First-principles data

Calculations on Cu1 F6 Ga1 (space group R-3, #148) (at 600 kelvin) with r²SCAN yield a median free path (heat carriers) of 14 nm, a median speed (heat carriers) of 3.4 km/s and a median lifetime (heat carriers) of 3.8 ps.
Calculations on I1 N1 Sr2 (space group R-3m, #166) (at 300 kelvin) with r2SCAN+rVV10 yield a median free path (heat carriers) of 15 nm, a median speed (heat carriers) of 2.1 km/s and a median lifetime (heat carriers) of 7.2 ps.
With r²SCAN, we obtain for Bi1 Ir1 O6 Sc1 (space group P-31c, #163) (at 600 kelvin) a median free path (heat carriers) of 4.1 nm, a median speed (heat carriers) of 2.0 km/s and a median lifetime (heat carriers) of 2.2 ps.
With r2SCAN+U, we obtain for MgMo2O5 (space group Cmcm) (at 300 K) a median free path (heat carriers) of 36 nm, a median speed (heat carriers) of 3.4 km/s and a median lifetime (heat carriers) of 8.3 ps.
Calculations on Li2Ni3AsO8 (space group R-3) (at 600 K) with r2SCAN+U yield a median free path (heat carriers) of 29 nm, a median speed (heat carriers) of 4.1 km/s and a median lifetime (heat carriers) of 6.8 ps.
With r2SCAN+U, we obtain for Bi1 In1 Ni2 O6 (space group R3, #146) (at 300 kelvin) a median free path (heat carriers) of 120 nm, a median speed (heat carriers) of 2.9 km/s and a median lifetime (heat carriers) of 32 ps.
With r²SCAN, we obtain for D011 NiAl3 (at 600 kelvin) a median free path (heat carriers) of 12 nm, a median speed (heat carriers) of 3.8 km/s and a median lifetime (heat carriers) of 3.2 ps.
Calculations on CdCl2-type NiCl2 (at 300 kelvin) with r2SCAN+U+rVV10 yield a median free path (heat carriers) of 21 nm, a median speed (heat carriers) of 2.9 km/s and a median lifetime (heat carriers) of 6.1 ps.
Calculations on alpha-quartz-type GaAsO4 (space group P3121) (at 600 K) with r²SCAN yield a median free path (heat carriers) of 14 nm, a median speed (heat carriers) of 2.3 km/s and a median lifetime (heat carriers) of 4.7 ps.
With r2SCAN+rVV10, we obtain for RhSeF (space group P3m1) (at 300 K) a median free path (heat carriers) of 40 nm, a median speed (heat carriers) of 2.8 km/s and a median lifetime (heat carriers) of 12 ps.
Calculations on Bi2 Br1 O4 Tb1 (space group P4/mmm, #123) (at 600 kelvin) with r²SCAN yield a median free path (heat carriers) of 18 nm, a median speed (heat carriers) of 2.1 km/s and a median lifetime (heat carriers) of 7.9 ps.
With r2SCAN+U, we obtain for Ca2Mn(PO4)2·2H2O (space group P-1, #2) (at 300 kelvin) a median free path (heat carriers) of 13 nm, a median speed (heat carriers) of 3.3 km/s and a median lifetime (heat carriers) of 3.7 ps.
With r²SCAN, we obtain for F6 Li2 Ru1 (space group P42/mnm, #136) (at 300 kelvin) a median free path (heat carriers) of 9.1 nm, a median speed (heat carriers) of 2.4 km/s and a median lifetime (heat carriers) of 3.5 ps.
Calculations on Mg2 N4 W1 Zn1 (space group I-42m, #121) (at 300 kelvin) with r²SCAN yield a median free path (heat carriers) of 190 nm, a median speed (heat carriers) of 3.4 km/s and a median lifetime (heat carriers) of 51 ps.
Calculations on Mo1 S1 Te1 (space group R3m, #160) (at 600 kelvin) with r2SCAN+rVV10 yield a median free path (heat carriers) of 52 nm, a median speed (heat carriers) of 2.6 km/s and a median lifetime (heat carriers) of 17 ps.
Calculations on lithium sodalite (Li4Al3Si3O12Cl) (at 600 kelvin) with r²SCAN yield a median free path (heat carriers) of 29 nm, a median speed (heat carriers) of 3.5 km/s and a median lifetime (heat carriers) of 7.6 ps.